First-principles data

ZrC2 (space group P6/mmm)
functional: PET-OMat-S (machine-learned potential)
ΔEf: 0.70 eV/atom